Computed values

formula; system; theory; remark; singlet–triplet electronic energy gap (E_S − E_T) [eV]
gaseous IrF4⁻; triplet, anion of: iridium tetrafluoride; PBE0-D3(BJ)//ωB97X-D3(BJ); the singlet is spin-contaminated, so the true gap is probably about twice this; 0.36